Calculated properties

We ran DFT-PBEsol on a neutral Ti vacancy in TiIr4Zn2Ga [P4/mmm] (32-atom cell, from the pure elements) and found that its formation energy E_f is 5.2 eV.
When Al substituting for Zn in SrAu2ZnSn [I-4m2] (1 in 5) is calculated with vdW-DF2, the DOS within ~0.4 eV of EF is 0.456 states/eV per atom.
When a (101)-oriented Hf4NiAl surface [P4/mcc, no. 124] (thickness t = 8.1 Å) is calculated with DFT-r2SCAN, the WF is 3.8 eV.
When the (110) surface of RhCoNiAl3 [P4mm] (8.2 Å film) is calculated with BEEF-vdW, the WF is 5.0 eV.
We ran DFT-HSE06 on a (11-20)-oriented Hf2Ni4ZnGa surface [P-3m1, no. 164] (thickness t = 10.1 Å) (remark: doubtful: it includes the strain energy of another functional's geometry) and found that its E_surf is 2.0 J m-2.
When the neutral La vacancy (V_{La}) in La2Ag3GaAl4 [P-4m2, no. 115] (30-atom supercell, referenced to the pure elements) is calculated with SCAN+rVV10 (remark: doubtful: it includes the strain energy of another functional's geometry), the formation energy E_f is 4.6 eV.
We ran DFT-PBEsol on Ta-site Na (Na_{Ta}) (3-fold site) in hexagonal perovskite Ba5Ta4O15 (1-in-4 replacement) and found that its net magnetic moment of the simulation cell (spin only) is 2 Bohr magnetons and its maximum local spin moment is 0.583 Bohr magnetons.
We ran rMS-RPBEl on Ti5Mo3Al4N4 [P3m1, no. 156] and found that its DOS within ~0.4 eV of EF is 0.525 states/eV per atom.
We ran DFT-PBEsol on Pt2Cu3 [P4_2/m, no. 84] and found that its lowest optical phonon frequency at Γ (imaginary shown as negative) is 91.43 cm^-1.
We ran DFT-PBEsol on a (11-20)-oriented anti-CdCl2-type Y2C surface (thickness t = 8.9 Å) and found that its DOS within ~0.2 eV of EF is 0.985 states/eV per atom.
When vanadium-site Re (Re_{V}) (5-fold site) in V2O5 [P-1, no. 2] (1-in-8 replacement) is calculated with GAM, the theoretical largest energy gap near the Fermi level is 0.963 eV and the theoretical HOMO-LUMO gap is 0.029 eV. In experiments on undoped V2O5 (Pmmn), the band gap is 2.1 eV.
When an atomically thin sheet of PbCN2 [Pnma, no. 62] (2-layer slab) is calculated with rev-vdW-DF2, the cleavage energy is 0.4 J m-2.
We ran DFT-PBEsol on a (110) surface slab of LaCu2 (thickness ≈ 13 Å, Ge substituted for the outermost Cu) and found that its WF is 3.6 eV.
When a (100)-oriented MgZr2In surface [I4/mmm, no. 139] (thickness t = 8.7 Å) is calculated with DFT-PBEsol, the WF is 3.9 eV.
When BaMo2F8 [Immm, no. 71] is calculated with r²SCAN+D3(BJ) (remark: not the ground state), the maximum local spin moment is 1.923 Bohr magnetons.
We ran DFT-r2SCAN on the (100) surface of RhPt2B [Pmmn] (8.3 Å film) (remark: doubtful: the cells may differ in a second way, such as a distortion that only some of them made, so their differences needn't come from the stated change) and found that its WF is 5.2 eV.
When Ag10FeCu5 [P4mm, no. 99] (intermediate pair configuration) is calculated with EAM (force field), the E_int of the pair (< 0 for attraction) is -0.019 eV.
We ran DFT-PBEsol on the (100) surface of SrIr2Si2 [P4/nmm] (8.3 Å film) and found that its DOS within ~0.2 eV of EF is 0.564 states/eV per atom.
We ran DFT-PBEsol on a (101) surface slab of Nb2Co (thickness ≈ 10 Å, Fe substituted for the outermost Co) and found that its DOS within ~0.2 eV of EF is 1.214 states/eV per atom.
When Pb3SnSSe3 [Pmm2, no. 25] is calculated with r²SCAN0, the theoretical largest energy gap near the Fermi level is 1.129 eV and the theoretical HOMO-LUMO gap is 1.129 eV.
When Al-site Cr (Cr_{Al}) in NiAs-type AlP [P6_3/mmc, no. 194] (1-in-18 replacement) is calculated with DFT-PBEsol, the substitution energy E_sub is 0.3 eV.
We ran DFT-r2SCAN on Se-site Te (Te_{Se}) in La2AsSe [P4/mmm, no. 123] (1-in-8 replacement) and found that its DOS within ~0.4 eV of EF is 0.384 states/eV per atom.
When Y2CoNi4Ge3 [P-4m2, no. 115] is calculated with DFT-PBEsol (remark: doubtful: it relaxed to a cell whose proportions differ from the given one's by over 8%), the DOS within ~0.4 eV of EF is 0.816 states/eV per atom, the spin polarization near EF is -20.06 % and the maximum local spin moment is 1.590 Bohr magnetons.
When an atomically thin sheet of GeTe [R-3m, no. 166] (3-layer slab) is calculated with MS1, the IP is 4.1 eV.
When RbNaCdO2 [C2/c, no. 15] is calculated with DFT-PBEsol, the bulk elastic modulus is 50 GPa.
We ran optB88-vdW on a neutral Hf antisite on the Zr site (Hf_{Zr}) (site 1 of 2) in Hf2Zr2Se5Te3 [P3m1, no. 156] (36-atom supercell, referenced to the pure elements) (remark: doubtful: it includes the strain energy of another functional's geometry) and found that its formation energy E_f is 0.2 eV.
We ran DFT-HSE06 on the (010) surface of Ag2AlF5 [Immm] (14.0 Å film) and found that its E_surf is 0.5 J m-2.
We ran DFT-r2SCAN on In-site Ti (Ti_{In}) in a sheet of InCl3 (1-in-8 replacement) and found that its CBM depth below vacuum is 5.1 eV.
When Pt-site Au (Au_{Pt}) (site 2 of 5) in Ti5Pt5Ge3Si2 [R3m, no. 160] (Au doping level: 20%) is calculated with optB86b-vdW (remark: doubtful: the moment doesn't fit the electron count, so bands are partly filled on this k-mesh), the net magnetic moment of the simulation cell (spin only) is 0.781 Bohr magnetons and the maximum local spin moment is 0.539 Bohr magnetons.
When a (110)-oriented Hf3Zr2CN4 surface [I4mm, no. 107] (thickness t = 6.8 Å) is calculated with PET-OMat-S (machine-learned potential), the E_surf is 1.2 J m-2.
When B-site P (P_{B}) in Fe4CoB2Si [Fmmm, no. 69] (1-in-8 replacement) is calculated with PBEsol+DMFT, the largest long-lived d-shell local moment in the paramagnetic state is 1.072 Bohr magnetons and the max. instantaneous d moment is 1.984 Bohr magnetons.
When the neutral Y vacancy (V_{Y}) (next to 2 As, 1 S and 3 Te) in Y8As3Te4S [R-3m, no. 166] (cell size N_atoms = 32) is calculated with DFT-r2SCAN, the mean outward relaxation of the nearest neighbours around the defect is 0.008 Å and the greatest distance moved by any host atom is 0.124 Å.